Computed values

Calculations on the (01-12) surface of Zn2CoMn9N12 (P3m1) with r2SCAN yield a surface energy per unit area of 1.26 J/m^2.

Calculations on the (221) surface of B2 CoGa (Pm-3m) with r2SCAN yield a surface energy per unit area of 1.84 J/m^2.

With r2SCAN, we obtain for the (001) surface of AgAlSi2As2P2 (P-4) (remark: may be polar) a surface energy per unit area of 0.83 J/m^2.

With r2SCAN, we obtain for a (105)-oriented Al4 Au4 Ba3 surface (#71) a surface energy per unit area of 0.72 J/m^2.

With r2SCAN+rVV10, we obtain for the (113) surface of Ag3Mg2AuGe2Te8 (P-4) (remark: may be polar) a surface energy per unit area of 0.47 J/m^2.

With r2SCAN, we obtain for a (112)-oriented La1 S1 Se1 surface (#14) a surface energy per unit area of 0.60 J/m^2.

With r2SCAN, we obtain for a (0001)-oriented Nb3 O6 Y1 surface (#182) (remark: may be polar) a surface energy per unit area of 2.13 J/m^2.

With r2SCAN+rVV10, we obtain for a (114)-oriented Bi1 F2 Sr2 surface (#139) a surface energy per unit area of 0.74 J/m^2.

With PBEsol, we obtain for a (001)-oriented Au9 Na7 S8 surface (#5) a surface energy per unit area of 0.22 J/m^2.

Calculations on the (10-10) surface of Hf5Si3B (P63/mcm) with PBEsol yield a surface energy per unit area of 2.05 J/m^2.

Calculations on the (100) surface of LiCu2Zn2Al7 (P4/mmm) with r2SCAN yield a surface energy per unit area of 1.01 J/m^2.

With r2SCAN, we obtain for a (100)-oriented Ac2 O4 Sr1 surface (#122) (remark: may be polar) a surface energy per unit area of 1.42 J/m^2.

With r2SCAN, we obtain for the (103) surface of BaPd2Sb2 (P4/nmm) a surface energy per unit area of 0.65 J/m^2.

With r2SCAN+rVV10, we obtain for a (13$\bar{1}$)-oriented Ag1 Sb3 Sn2 surface (#9) a surface energy per unit area of 0.55 J/m^2.

Calculations on a (211)-oriented Nb3 W1 surface (#225) with PBEsol yield a surface energy per unit area of 2.96 J/m^2.

Calculations on a (10$\bar{1}$0)-oriented B1 Hf3 Si3 Ta2 surface (#193) with r2SCAN yield a surface energy per unit area of 2.23 J/m^2.